Calculated properties

Formula  Space group  Method  Result
Rb4CaCl6  R-3c  r²SCAN+rVV10  hole mass (in the ab plane) 19 m_e; hole mass (along c) 24 m_e
Ta2NiGe  P21/m  r²SCAN  interband ε2 (0.5 eV) 56; interband ε2 (0.75 eV) 36; interband ε2 (1 eV) 29; interband ε2 (1.25 eV) 26; interband ε2 (1.5 eV) 23; interband ε2 (2 eV) 18
C<sub>11</sub>H<sub>19</sub>Cl<sub>4</sub>N<sub>3</sub>O<sub>2</sub>Sn  P-1  r²SCAN+rVV10  nearest neighbours (N–H) 1.04 Å; nearest neighbours (H–C) 1.08 Å; nearest neighbours (C–O) 1.22 Å; nearest neighbours (N–C) 1.33 Å; nearest neighbours (Sn–O) 2.11 Å; nearest neighbours (Sn–Cl) 2.39 Å
La<sub>4</sub>CoSi  P-1  r²SCAN  field gradient Vzz (Co) 10.5 ×10²¹ V/m²; field gradient's asymmetry (Co) 0.36; quadrupole coupling size (Co) 106 MHz; highest NQR line (Co) 22.5 MHz; field gradient Vzz (Si) 2.03 ×10²¹ V/m²; field gradient's asymmetry (Si) 0.41